Calculations on a neutral missing tantalum atom (VTa) in perovskite TaKO3 (calculated in a cell of 40 atoms) with LAK yield a net spin magnetic moment per cell of 5 μB and a maximum site-projected spin moment of 0.550 μB.

Calculations on a neutral missing bismuth atom (VBi) (site 1 of 3) in tsumoite (BiTe) (calculated in a cell of 36 atoms) with DFT (LDA) (remark: doubtful) yield a net spin magnetic moment per cell of 0.008 μB and a maximum site-projected spin moment of 0.002 μB.

Calculations on zinc replacing cobalt (ZnCo) in B2 FeCo (space group No. 221) (sublattice concentration 1/16) with DFT-PBEsol yield a net spin magnetic moment per cell of 69.09 μB and a maximum site-projected spin moment of 2.673 μB.

Calculations on a neutral missing gallium atom (VGa) (site 4 of 4) in trigonal Ga2SeS (space group No. 164) (calculated in a cell of 48 atoms) with PBE+D3(BJ) (remark: doubtful) yield a net spin magnetic moment per cell of 0.110 μB and a maximum site-projected spin moment of 0.005 μB.

With DFT (LDA), we obtain for chlorine replacing sulfur (ClS) (site 3 of 3) in monoclinic Mo4S3Te5 (space group No. 8) (sublattice concentration 1/6) (remark: doubtful) a net spin magnetic moment per cell of 0.000 μB and a maximum site-projected spin moment of 0.000 μB.

Calculations on antimony replacing tungsten (SbW) (next to 6 Se) in a sheet of W4Se7S (25% Sb-doped) with DFT-PBE (remark: doubtful) yield a net spin magnetic moment per cell of 0.920 μB and a maximum site-projected spin moment of 0.158 μB.

Calculations on a neutral antimony self-interstitial (Sb_i) in trigonal In2AsSb (space group No. 156) (calculated in a cell of 36 atoms) with DFT-PBEsol (remark: doubtful) yield a net spin magnetic moment per cell of 0.232 μB and a maximum site-projected spin moment of 0.032 μB.

Calculations on a neutral missing tungsten atom (VW) in tetragonal tungsten molybdenum oxide WMoO6 (space group No. 99) (calculated in a cell of 32 atoms) with AM05 (remark: doubtful: the moment doesn't fit the electron count, so bands are partly filled on this k-mesh) yield a net spin magnetic moment per cell of 4.115 μB and a maximum site-projected spin moment of 1.504 μB.